Calculated properties

Q: What does r²SCAN give for BaSrFeBiO6 (space group F-43m) (remark: not the ground state; doubtful)?
A: The electronic density of states near the Fermi level (within about 0.2 eV) is 0.062 states/eV per atom and the spin polarization near the Fermi level is 45.12 %.

Q: What does rev-vdW-DF2 give for MoTaSTe3 (space group P3m1, No. 156) (applied [1-100]–[0001] shear of +1.5%)?
A: The electronic density of states near the Fermi level (within about 0.2 eV) is 0.616 states/eV per atom, the strain energy is 0.166 meV atom⁻¹ and the tangential stress is 0.156 GPa.

Q: What does AM05 give for NiCaGeH (space group P4/nmm, No. 129)?
A: The electronic density of states near the Fermi level (within about 0.2 eV) is 0.358 states/eV per atom.

Q: What does LDA give for Fe3Co (space group P4/mmm, No. 123) (+1.5% equibiaxial strain in (001), other strain components zero)?
A: The electronic density of states near the Fermi level (within about 0.2 eV) is 0.762 states/eV per atom, the Fermi velocity averaged over the Fermi surface is 3.046 10⁵ m/s, the spin polarization near the Fermi level is -5.25 % and the maximum site-projected spin moment is 2.480 μB.

Q: What does LAK give for SnSi3C2Ge2 (space group Pm, No. 6) (20 GPa)?
A: The electronic density of states near the Fermi level (within about 0.2 eV) is 0.163 states/eV per atom.

Q: What does LDA give for TiWC (space group R3m, No. 160)?
A: The electronic density of states near the Fermi level (within about 0.2 eV) is 0.715 states/eV per atom and the Fermi velocity averaged over the Fermi surface is 2.622 10⁵ m/s.

Task: estimate the vdW-DF-C09 result for SnAlCr2Ti4 (space group R-3m, No. 166) (in the Ti4Mo2AlSn lattice) (remark: doubtful).
Answer: electronic density of states near the Fermi level (within about 0.2 eV) 0.545 states/eV per atom

Task: estimate the r²SCAN result for CsCl-type AlRh.
Answer: electronic density of states near the Fermi level (within about 0.2 eV) 0.261 states/eV per atom and Fermi velocity averaged over the Fermi surface 5.894 10⁵ m/s

Q: What does GGA-PBE give for In4O4SSe (space group Pmmm, No. 47) (remark: doubtful)?
A: The electronic density of states near the Fermi level (within about 0.2 eV) is 0.025 states/eV per atom.

Task: estimate the revTPSS result for PtW (space group Pmma, No. 51).
Answer: electronic density of states near the Fermi level (within about 0.2 eV) 0.638 states/eV per atom and Fermi velocity averaged over the Fermi surface 4.040 10⁵ m/s

Q: What does GGA-PBEsol give for YVCoCu (space group Amm2) (on the lattice of YVCoAu) (remark: doubtful)?
A: The electronic density of states near the Fermi level (within about 0.2 eV) is 0.662 states/eV per atom.

Task: estimate the WC result for ReCd2C2 (space group Imm2, No. 44).
Answer: electronic density of states near the Fermi level (within about 0.2 eV) 0.388 states/eV per atom

Task: estimate the revTPSS result for Al4CuPt (space group P4/mmm, No. 123).
Answer: electronic density of states near the Fermi level (within about 0.2 eV) 0.357 states/eV per atom

Q: What does LDA give for K2TeBrF6 (space group Fm-3m, No. 225)?
A: The electronic density of states near the Fermi level (within about 0.2 eV) is 0.338 states/eV per atom.

Task: estimate the GGA-PBEsol result for NbVO4 (space group Cmmm, No. 65).
Answer: electronic density of states near the Fermi level (within about 0.2 eV) 0.567 states/eV per atom, spin polarization near the Fermi level 82.42 % and maximum site-projected spin moment 1.486 μB

Q: What does PBE+D3(BJ) give for CuC2N2S2 (space group P-1)?
A: The electronic density of states near the Fermi level (within about 0.2 eV) is 0.247 states/eV per atom.

Q: What does r²SCAN+rVV10 give for Ru2GdGe2 (space group I4/mmm, No. 139) (under biaxial strain of +0.5% in the (001) plane)?
A: The electronic density of states near the Fermi level (within about 0.2 eV) is 0.490 states/eV per atom, the spin polarization near the Fermi level is -4.72 % and the maximum site-projected spin moment is 6.832 μB.

Task: estimate the WC result for B2 CdAg.
Answer: electronic density of states near the Fermi level (within about 0.2 eV) 0.253 states/eV per atom and Fermi velocity averaged over the Fermi surface 15.17 10⁵ m/s

Task: estimate the r²SCAN result for B2 AlCo.
Answer: electronic density of states near the Fermi level (within about 0.2 eV) 0.344 states/eV per atom

Task: estimate the GGA-PBE result for PdCr2RuP4 (space group P-3m1) (+2.4% biaxial strain in the (0001) plane).
Answer: electronic density of states near the Fermi level (within about 0.2 eV) 0.564 states/eV per atom, strain energy 9.820 meV atom⁻¹ and half-trace of the in-plane stress tensor (compression negative) 5.203 GPa

Task: estimate the GGA-PBEsol result for PtSn4 (space group Ccce) (-2% biaxial strain in the (001) plane).
Answer: electronic density of states near the Fermi level (within about 0.2 eV) 0.282 states/eV per atom, strain energy 8.904 meV atom⁻¹ and half-trace of the in-plane stress tensor (compression negative) -3.343 GPa

Task: estimate the revPBE result for Ni3Pt3FeMn (space group Pmm2, No. 25).
Answer: electronic density of states near the Fermi level (within about 0.2 eV) 0.667 states/eV per atom, spin polarization near the Fermi level -24.64 % and maximum site-projected spin moment 3.466 μB

Q: What does GGA-PBEsol give for Ag3Li3NAs (space group P3m1, No. 156)?
A: The electronic density of states near the Fermi level (within about 0.2 eV) is 0.135 states/eV per atom.

Q: What does LDA give for PbHg (space group R-3m, No. 166)?
A: The electronic density of states near the Fermi level (within about 0.2 eV) is 0.418 states/eV per atom and the Fermi velocity averaged over the Fermi surface is 11.48 10⁵ m/s.

Q: What does rVV10 give for fluorite-type PtAl2 (space group Fm-3m) (+2% biaxial strain in the (001) plane, other dimensions held)?
A: The electronic density of states near the Fermi level (within about 0.2 eV) is 0.405 states/eV per atom and the Fermi velocity averaged over the Fermi surface is 9.734 10⁵ m/s.

Task: estimate the PW91 result for AlCuTi2 (space group Pmmm, No. 47) (applied [001]–[100] shear of +3%).
Answer: electronic density of states near the Fermi level (within about 0.2 eV) 1.016 states/eV per atom

Task: estimate the GGA-PBEsol result for Ga2InN2As (space group P3m1) (at 6 GPa).
Answer: electronic density of states near the Fermi level (within about 0.2 eV) 0.175 states/eV per atom

Task: estimate the rev-vdW-DF2 result for a sheet of Ti3Se4Te2.
Answer: electronic density of states near the Fermi level (within about 0.2 eV) 0.388 states/eV per atom

Q: What does GGA-PBEsol give for a sheet of NbSTe (on the lattice of PtSTe) (remark: doubtful)?
A: The electronic density of states near the Fermi level (within about 0.2 eV) is 1.191 states/eV per atom.

Task: estimate the LDA result for Si7C (space group P-43m, No. 215) (under biaxial strain of -1.5% in the (001) plane).
Answer: electronic density of states near the Fermi level (within about 0.2 eV) 0.071 states/eV per atom, strain energy 4.984 meV atom⁻¹ and half-trace of the in-plane stress tensor (compression negative) -3.135 GPa

Task: estimate the GGA-PBEsol result for Th2In (space group I4/mcm).
Answer: electronic density of states near the Fermi level (within about 0.2 eV) 0.992 states/eV per atom

Q: What does GGA-PBEsol give for Pb2FeN2 (space group I4/mmm) (remark: not the ground state)?
A: The electronic density of states near the Fermi level (within about 0.2 eV) is 0.642 states/eV per atom, the spin polarization near the Fermi level is -24.58 % and the maximum site-projected spin moment is 2.782 μB.